Mg2AgInS4 [Cm], (010) face, 4.1 Å film / AM05 / computed minimum direct energy gap 2.325 eV
LaPt2ZnSi [P4/nmm], (100) face, 4.2 Å film / DFT-PBEsol / vacuum work function 3.54 eV
TaWN [P31m], S(N) defect (site 2 of 2), 1 in 9 / rMS-RPBEl (remark: doubtful: it includes the strain energy of another functional's geometry) / substitution energy E_sub 2.96 eV
MgZn2F6 [P-31m], (10-10) face, 17.7 Å film / r2SCAN+D4 / E_vac − E_VBM 7.99 eV
Y2CuGe6 [Amm2] / DFT (LDA) (remark: doubtful: it includes the strain energy of another functional's geometry) / formation energy per atom -0.49 eV/atom
SrSn2Se3 [P-3m1], (10-10) surface, 14.8 Å film / WC (remark: doubtful: it includes the strain energy of another functional's geometry) / γ_surf 0.46 J/m²
δ-MoN [P63mc], Ag(Mo) defect (site 1 of 2), 1 in 16 / DFT-PBEsol / average DOS within approximately ±0.4 eV of the Fermi level 0.444 states/eV per atom
Y4Sc3 [I4/mmm] / DFT-r2SCAN / average DOS within approximately ±0.2 eV of the Fermi level 1.672 states/eV per atom